DFT results

r²SCAN+rVV10 run on (2×2) adatom and rest-atom reconstruction of bare Si(111), C atom (bonded to H and 2 C, and to Si of the surface) of intact adsorbed pyridine, coverage 0.65 per nm² (remark: the real surface's full reconstruction is left out) finished: bonded C–H distance = 1.09 Å, bond distance R(C–C) = 1.49 Å, r(C_ads–Si_surf) = 2.04 Å, Δz above the uppermost heavy atom of the adsorbate-free surface = 2.0 Å